Simulation summary

According to r²SCAN+rVV10, the band of the Si-H stretch of SiH3 bonded to Si (one mode per cell) at the reacting site after the step SiH4(g) → SiH3* + H* (at the two atoms of one dimer (bare Si and bare Si)) on clean Si0.75Ge0.25(001)-2×1 (2.4 nm² cell) (remark: the product may have lower forms) has a mean length of the stretching bonds of 1.485 Å and a Cartesian force constant between the bond's two atoms (along the bond) of 16.6 eV/Å². At the DFT (r2SCAN) level, Al:HfO2 in the antipolar Pbca phase, 6.25 cation% Al, with compensating V_O on 1.56% of O sites (clamped to the polar phase's (111) plane at -1% biaxial strain, in its own lowest orientation, one quasi-random Hf30Al2O63 cell) (remark: not checked against measurements) shows a shortest edge of the pseudocubic cell of 4.974 Å, a middle edge of the pseudocubic cell of 5.020 Å and a longest edge of the pseudocubic cell of 5.190 Å. At the PBEsol + Boltzmann transport with a constant relaxation time level, PtSn4 (No. 68) (r2SCAN structure, axes c < a < b) (remark: the same calculation in r2SCAN missed its lab check on Hall coefficients for a constant mean free path; a component's sign depends on the scattering that is assumed) shows an ordinary weak-field Hall coefficient at 295 K (negative if electron-like) (field along a) of 1.35 ×10⁻¹⁰ m³/C, an ordinary weak-field Hall coefficient at 295 K (negative if electron-like) (field along b) of 6.98 ×10⁻¹⁰ m³/C, an ordinary weak-field Hall coefficient at 295 K (negative if electron-like) (field along c) of 7.27 ×10⁻¹⁰ m³/C and an ordinary weak-field Hall coefficient at 295 K (negative if electron-like) (averaged over directions) of 5.20 ×10⁻¹⁰ m³/C. According to rev-vdW-DF2//r²SCAN+rVV10, the reaction [C2H5O]* + MoO2Cl2 → Cl* + [C2H5O]MoO2Cl at a full inhibitor layer of ethanol (bound by EtOH → C2H5O* + ½ H2; 4.7 per nm²) on Cu(111) (clean surface) (1.48 nm² cell) (remark: not checked against measurements) has a reaction energy (from the separated reactants to the adsorbed products) of -1.03 eV and a reaction energy (from the separated reactants to the separated products) of -0.68 eV. According to r²SCAN+rVV10, Ge-substituted Hf0.25Zr0.75O2 (monoclinic, P21/c) with a Ge cation fraction of 6.25% (stress-free, one quasi-random Zr23Hf7Ge2O64 cell) has a monoclinic angle of 98.8 degrees and a volume per cation site of 34.72 Å³. According to LDA on rescaled PBEsol geometries, the type A step (close-packed edge, {100}-type riser) between (111) terraces of Pt (No. 225) (unreconstructed, one layer high, from the vicinal (557) surface with terraces 13.6 Å wide) (remark: rough, as it depends on the slab's thickness; such dipoles came out smaller than the few measured ones) has a step dipole moment per period (positive if it lowers the work function) of 0.071 D. At the r²SCAN ΔSCF on r²SCAN+rVV10 geometries level, a C atom (bonded to H, 2 C and Mg; one of 4 alike) of intact adsorbed MgCp2 on bare Si(100), with buckled dimers (p(2×2)) (coverage 0.85 per nm²) (remark: not checked against measurements; partly dissociated, with a bond stretched by over 18%) shows an initial-state part of the C 1s shift (relative to C bonded to H, 2 C and Mg in gaseous MgCp2) of 2.01 eV. According to scalar-relativistic MP2, the magnesium–rhodium neutral-atom pair in isolation (lowest electronic state found, classical scattering by the repulsive part of the potential, by centre-of-mass energy) (remark: not checked against measurements) has a momentum-transfer cross section (at 100 eV) of 3.49 Å², a momentum-transfer cross section (at 300 eV) of 2.10 Å², a momentum-transfer cross section (at 1000 eV) of 1.04 Å² and a momentum-transfer cross section (at 3000 eV) of 0.495 Å². At the DFT-PBEsol level, the band of the symmetric N-H stretch of weakly hydrogen-bonded NH2 bonded to Si (2 modes per cell) at the reacting site before the step N-H* + SiH3(NiPr2) → N-SiH3* + HNiPr2 on β-Si3N4(0001) with 6.0 NH2 and 6.0 NH per nm² (1.5 nm² cell) (remark: such values missed their lab check in r2SCAN+rVV10) shows a harmonic wavenumber (intensity-weighted mean) of 3368 cm-1. According to RPBE on r²SCAN geometries, sodium diffusion via vacancies in NiAl (No. 221) (on Ni's site, paired with a vacancy of Ni, rich limits set by the pure elements or spontaneous vacancies, ignoring other compounds) (remark: the same calculation in r2SCAN missed its lab check; an upper bound; diffusion in real samples may be far faster) has an activation energy of diffusion with equilibrium vacancies (Ni-rich) of 3.41 eV and an activation energy of diffusion with equilibrium vacancies (Al-rich) of 2.37 eV. According to r²SCAN with semicore states, an O atom (bonded to 3 In and 1 Ga at 2.05 to 2.23 Å) in non-crystalline In-Ga oxide of metal composition In:Ga = 1:1 (defect-free, quenched sample 1) (remark: such values missed their lab check; a learned potential made the glass) has a quadrupole coupling C_Q of ¹⁷O of 1.45 MHz. At the B2GP-PLYP-D3(BJ)//ωB97X-D3(BJ) level, the gas-phase dissociative electron attachment e⁻ + Hf(NH2)2(NMe2) → Hf(NH2)2 + NMe2⁻ (remark: not checked against measurements; the spin-orbit correction may lower a closed shell slightly too much) shows a thermochemical threshold energy at 0 K of 3.40 eV. At the ωB97M-V/SMD//B3LYP-D4 with 12 explicit outer waters level, the [Co(NH3)4(H2O)2]3+ cation in aqueous media (octahedral, singlet) shows a total intrinsic atomic orbital charge on the outer waters of 0.55 e. At the r²SCAN-D4/SMD//B3LYP-D4 level, the aqueous reaction Si(OH)2(OSiH3)(CH2CH2CH2NH2) + H2O → Si(OH)3(CH2CH2CH2NH2) + SiH3(OH) (undissociated molecules at 1 mol/L in pure water, no explicit solvent) (remark: checked against only a few measurements) shows a Gibbs energy of reaction at 25 °C of 8.3 kJ/mol. According to transition-state theory on optB88-vdW//r²SCAN+rVV10, the reaction O-H* + MoCl5 → O-MoCl4* + HCl at a full inhibitor layer of aniline (bound by aniline + OH* → C6H6N* + H2O; 3.9 per nm²), less one molecule per cell, on amorphous Ta2O5 surface with an OH density of 4.7 nm⁻² (1.27 nm² cell, gas at 10 Pa) (remark: not checked against measurements; one patch of a glass that a learned potential made; the adsorbed precursor is ionized, so this holds only at about one per cell; the slab has a lower form; with estimated vibrations) has a log10 of the net rate per site in s⁻¹, ignoring competing reactions (250 °C) of 2.0, a log10 of the net rate per site in s⁻¹, ignoring competing reactions (400 °C) of 1.4 and a log10 of the net rate per site in s⁻¹, ignoring competing reactions (550 °C) of 1.1. At the HSE06 on r²SCAN geometries level, an O atom (bonded to 2 In and 1 Zn; 3.93 Å from the defect) at interstitial H (charge -1; as a hydroxyl; nearest metals Zn at 2.5 Å, Zn at 2.5 Å, Ga at 2.7 Å, In at 2.9 Å and Ga at 3.0 Å) in am-InGaZnO4 (remark: such values missed their lab check; a learned potential made the glass; it may ionize in a larger cell; metals trap two of the electrons, and in HSE06 such forms are almost never as stable as charge +1) shows a quadrupole coupling C_Q of ¹⁷O of 5.16 MHz. At the ωB97X-D3(BJ) level, gaseous AuMe⁻ (doublet, anion of: methylgold) shows a Au-C distance of 2.113 Å. At the r²SCAN+rVV10 level, Si2H6 adsorbed on Ge(100)-(2×1), with one H on each dimer atom (coverage 0.78 per nm², intact) shows a deformation energy of the surface of 0.01 eV, a deformation energy of the adsorbate of 0.05 eV, an interaction energy of the deformed adsorbate and surface of -0.43 eV and a nonlocal dispersion term of the adsorption energy of -0.27 eV. At the optB88-vdW//rev-vdW-DF2 level, the reaction Ru(dmbd)(CO)3* → Ru(CO)3* + dmbd* on Ru(0001) precovered with 1.3 dmbd per nm² (1.59 nm² cell, dmbd: 2,3-dimethylbutadiene) (remark: the same calculation in rev-vdW-DF2 missed its lab check on clean surfaces' barriers; a ligand is bound by another atom than usual; a lower path may have been missed; only an estimate, as no saddle converged) shows an activation barrier from the adsorbed reactant of 1.08 eV. According to scalar-relativistic LDA, an isolated pair of neutral Kr and Te atoms (lowest electronic state found, relative to the separate atoms) (remark: not checked against measurements) has an interaction energy (0.3 Å apart) of 10953.1 eV, an interaction energy (0.35 Å apart) of 7485.5 eV, an interaction energy (0.4 Å apart) of 5209.5 eV, an interaction energy (0.45 Å apart) of 3684.8 eV, an interaction energy (0.5 Å apart) of 2696.3 eV and an interaction energy (0.6 Å apart) of 1555.1 eV. According to hybrid DFT (HSE06), a defect pair of a hydrogen interstitial and a boron-on-silicon substitution in α-quartz SiO2 (No. 154) (charge +1, spin 1/2, about C1 symmetry, nucleus: O with 1 B at 1.41 Å and 1 Si at 1.65 Å, 2.24 Å from the atom with the most spin) (remark: HSE06, which gave the structure, may spread the hole too far) has a principal ¹⁷O hyperfine value (smallest in size) of 28.6 MHz, a principal ¹⁷O hyperfine value (middle in size) of 29.1 MHz, a principal ¹⁷O hyperfine value (largest in size) of -129 MHz and a core-polarization part of the isotropic ¹⁷O hyperfine coupling of 44.2 MHz. According to r²SCAN+rVV10, a free-standing (100) film of 6 cation layers cut from θ (C2/m) Al2O3 (indexed on a 11.8 × 2.9 × 5.6 Å cell, 2×1 cell, with 5 H2O taken up on each face per 33 Å² cell) (remark: not checked against measurements; some molecules are loosely bound and turn easily; sensitive to the arrangement of H) has a change from the bulk in the spacing between cation layers 1 and 2 (counted from the face with the higher vacuum level) of 0.0 %, a change from the bulk in the spacing between cation layers 2 and 3 (counted from the face with the higher vacuum level) of 0.1 %, a change from the bulk in the spacing between cation layers 3 and 4 (counted from the face with the higher vacuum level) of 0.0 %, a change from the bulk in the spacing between cation layers 4 and 5 (counted from the face with the higher vacuum level) of 0.1 % and a change from the bulk in the spacing between cation layers 5 and 6 (counted from the face with the higher vacuum level) of 0.0 %. According to r²SCAN-D4//ωB97X-D3(BJ), the gas-phase dissociative electron attachment e⁻ + EtSH → C2H5 + SH⁻ (parent molecule: ethanethiol) (remark: not checked against measurements) has a thermochemical threshold energy at 0 K of 0.67 eV. At the LAK + Boltzmann transport with a constant relaxation time level, LiPdIn2 (No. 225) (r2SCAN structure) (remark: the same calculation in r2SCAN missed its lab check on Hall coefficients for a constant mean free path) shows an ordinary weak-field Hall coefficient at 295 K (negative if electron-like) of 1.95 ×10⁻¹⁰ m³/C. According to HSE06+rVV10 on r²SCAN+rVV10 geometries, one Sc atom on defect-free freestanding single-layer 1H-MoTe2 (remark: the same calculation in r2SCAN+rVV10 missed its lab check) has a binding energy (at its deepest site, against the free atom, positive if bound) of 3.90 eV and an energy relative to the free atom (at the transition state for passing through) of -1.08 eV. According to hybrid DFT (HSE06), a defect pair of a hydrogen interstitial and a hydrogen interstitial in monoclinic ZrO2 (No. 14) (charge -1, spin 1/2, about C1 symmetry, nucleus: H with 1 O at 0.98 Å and 1 Zr at 2.40 Å, part of the defect, 2.4 Å from the atom with the most spin) (remark: this charge is never the stable one) has a principal ¹H hyperfine value (smallest in size) of 9.05 MHz, a principal ¹H hyperfine value (middle in size) of 10.3 MHz and a principal ¹H hyperfine value (largest in size) of 17.2 MHz. At the r²SCAN-D4//ωB97X-D3(BJ) level, the gas-phase electron-impact dissociative ionization e + CHF2CN → CHFCN⁺ + F + 2e (parent molecule: difluoroacetonitrile) shows a thermochemical threshold energy at 0 K of 14.27 eV. At the hybrid DFT (HSE06) level, a ruthenium-on-carbon substitution in zinc-blende SiC (remark: less sure for a partly filled d or f shell) shows a transition level above valence band (+2/+1) of 0.57 eV, a transition level below conduction band (+2/+1) of 1.66 eV, a transition level above valence band (+1/0) of 0.87 eV and a transition level below conduction band (+1/0) of 1.35 eV. At the ωB97X-D3(BJ) level, the prereactive complex in the gas-phase abstraction reaction of H atoms with AlH(CH3)2 forming AlH(CH2)(CH3) and H2 (doublet) shows a net spin population on the first reactant's atoms of 0.69. According to HSE06-D3(BJ)//r²SCAN+rVV10, the ligand transfer F* + SiHCl(CH3)2 → Cl* + SiHF(CH3)2, which hands Cl to a top Hf atom (originally bonded to 5 F and 3 O) on fluorinated m-HfO2(-111), F areal density 18.3 × 10¹⁴ cm⁻² (1.31 nm² cell) (remark: not checked against measurements; includes a rearrangement after desorption; the ligand ends on another atom; the starting site has a lower form; the surface is metastable, as it has a lower form) has a desorption energy of the gaseous product of -0.44 eV. At the HSE06 on r²SCAN geometries level, a Ga atom (bonded to 5 O at 1.84 to 2.22 Å) in amorphous indium gallium zinc oxide with an atomic ratio of In:Ga:Zn = 1:2:1 (defect-free, quenched sample 3) (remark: such values missed their lab check; a learned potential made the glass) shows a quadrupole coupling C_Q of ⁷¹Ga of 18.5 MHz. According to optB88-vdW//rev-vdW-DF2, the reaction SiCl2I* → SiClI* + Cl* on Si-terminated ZrSi2(021) (axes c < a < b) (remark: not checked against measurements) has a reaction energy (each species adsorbed separately) of -0.66 eV.